Within r²SCAN, In2O3 (Ia-3) at a substitutional Hf doping level of 1.9×10²¹/cm³ (6.25% of In positions) (periodic array of neutral dopants, site beside 6 O, at the undoped r2SCAN lattice, a competing form, moved to the site beside 6 O, site symmetry -3) (remark: not checked against measurements) is found to have an energy relative to the preferred form with site symmetry 2 of 0.16 eV, a mean bond distance between the hafnium atom and its first neighbours of 2.091 Å and a Hf off-center displacement of 0.00 Å.
Within r²SCAN, the Ia-3 phase of In2O3 with tungsten incorporated at 3.12% of its indium sites (9.5×10²⁰ dopants per cm³) (periodic array of neutral dopants, site beside 6 O, at the undoped r2SCAN lattice, lowest competing form, moved to the site beside 6 O, site symmetry -3) (remark: not checked against measurements) is found to have an energy relative to the preferred form with site symmetry 2 of 0.19 eV, a mean bond distance between the tungsten atom and its first neighbours of 2.033 Å, a W off-center displacement of 0.00 Å and a M_tot per dopant of 1.61 μB.
Within r²SCAN, In2O3 (Ia-3) at a substitutional Y doping level of 1.9×10²¹/cm³ (6.25% of In positions) (periodic array of neutral dopants, site beside 6 O, at the undoped r2SCAN lattice, a competing form, moved to the site beside 6 O, site symmetry -3) (remark: not checked against measurements) is found to have an energy relative to the preferred form with site symmetry 2 of 0.08 eV, a mean bond distance between the yttrium atom and its first neighbours of 2.254 Å and an Y off-center displacement of 0.00 Å.
In2O3 (Ia-3) with W on 6.25% of the In sites (1.9×10²¹ cm⁻³) (periodic array of neutral dopants, site beside 6 O, at the undoped r2SCAN lattice, a competing form, moved to the site beside 6 O, site symmetry -3) was studied in r²SCAN (remark: not checked against measurements), where its energy relative to the preferred form with site symmetry 2 equals 0.21 eV, its mean bond distance between the tungsten atom and its first neighbours equals 2.057 Å, its W off-center displacement equals 0.00 Å and its M_tot per dopant equals 2.04 μB.